Calculated properties

formula & symmetry & functional & remark & bulk modulus B [GPa] & lab value \\
\hline
B3 MgO & - & rigid-ion Morse (force field) & - & 121 & MgO (Fm-3m): bulk modulus 162.8 GPa (single crystal, adiabatic, ultrasonic) \\
ordered Mg$_{0.75}$Zn$_{0.25}$O & #215 & PET-OMat-S (machine-learned potential) & - & 117 & - \\
YSc$_2$InN$_4$ & #10 & PET-MAD-S 1.6 (machine-learned potential) & - & 176 & - \\
Li$_2$NbBiO$_6$ & #148 & MACE-MPA-0 (machine-learned potential) & - & 119 & - \\
ZrTaNbGa$_9$ & #8 & PET-OMat-S (machine-learned potential) & - & 114 & - \\
Ga$_6$Te$_4$SeS & #8 & PET-MAD-S 1.6+D3(BJ) (machine-learned potential) & - & 21 & - \\
Sn$_3$S$_5$Se & #156 & PBE+D3(BJ) & - & 35 & - \\
ScIn$_2$GaAl$_2$N$_6$ & #8 & PET-OMat-S (machine-learned potential) & - & 148 & - \\
VCrF$_6$ & #148 & CHGNet 0.3.0 (machine-learned potential) & - & 29 & - \\
ordered Ge$_{0.5}$Si$_{0.5}$O$_2$ & #20 & r²SCAN & - & 19 & - \\
Mn$_6$MgInC$_2$ & #225 & r²SCAN & doubtful & 105 & - \\
RuNiGeSi & #31 & GGA-PBEsol & - & 195 & - \\
ScAlO$_3$ & #148 & SevenNet-l3i5 (machine-learned potential) & - & 192 & ScAlO3 (orthorhombic perovskite, Pnma): bulk modulus 218 GPa (298 K) \\
ordered Ge$_{1.5}$Sn$_{0.5}$SiN$_4$ & #6 & PET-OMat-S (machine-learned potential) & - & 165 & - \\
Hf$_2$ZrS$_4$Te$_2$ & #12 & r2SCAN+D3(BJ) & - & 30 & - \\
B$_2$NP & #160 & PET-MAD-S 1.6 (machine-learned potential) & - & 224 & - \\
MgHg4S5 & R3m & PET-OMAD-S (machine-learned potential) & - & 58 & - \\
FePtPdNi & #47 & PET-OMat-S (machine-learned potential) & - & 142 & - \\
Ta$_2$S$_5$ & #59 & GGA-PBEsol & - & 27 & - \\
ordered Sn$_{0.2}$Si$_{0.3}$Ge$_{0.5}$ & #5 & PET-OMat-S (machine-learned potential) & - & 58 & - \\
ScNbSi2 & Pmn21 & PET-OMAD-S+D3(BJ) (machine-learned potential) & - & 145 & - \\
TiRhCoAl & #99 & GGA-PBEsol & - & 202 & - \\
Bi2Sb2SeTe5 & C2/m & PET-MAD-S 1.6+D3(BJ) (machine-learned potential) & - & 29 & - \\
IrSnO$_4$ & #65 & SevenNet-l3i5 (machine-learned potential) & - & 211 & - \\
ScAl$_4$InN$_6$ & #12 & PET-MAD-S 1.6 (machine-learned potential) & - & 236 & - \\
PbFe8SbAs2 & I4mm & MACE-MPA-0 (machine-learned potential) & - & 73 & - \\
PdNi & #187 & EAM (force field) & - & 152 & - \\
CoAl7 & P2/m & MEAM (force field) & - & 95 & - \\
ordered Sc$_{0.6}$Al$_{0.2}$In$_{0.2}$N & #10 & PET-MAD-S 1.6 (machine-learned potential) & - & 209 & - \\
ordered In$_{0.5}$Ga$_{0.5}$Se & #6 & PET-OMat-S+D3(BJ) (machine-learned potential) & - & 28 & - \\
W$_4$Mo$_3$ & #139 & GGA-PBEsol & - & 305 & - \\
ordered Li$_2$Zr$_{0.5}$Ti$_{0.5}$SiO$_5$ & #99 & rigid-ion Morse (force field) & doubtful: it relaxed to a cell whose proportions differ from the given one's by over 8% & 170 & - \\